Pb3SnO4 (space group Imma) by rev-vdW-DF2 -> configurational energy (P4mm ordering taken as zero) -7.302 meV/atom
AgCd2CCl (space group Pmm2), Pmm2 order by PBE+D3(BJ) (remark: doubtful: it includes the strain energy of another functional's geometry) -> configurational energy (P4mm ordering taken as zero) -0.670 meV/atom
ScGa2AlN4 (space group Cm) by r2SCAN (remark: doubtful: it includes the strain energy of another functional's geometry) -> configurational energy (P4mm ordering taken as zero) -15.26 meV/atom
Pb2SnHgTe4 (space group I4/mmm) by PBEsol -> configurational energy (P4mm ordering taken as zero) 2.670 meV/atom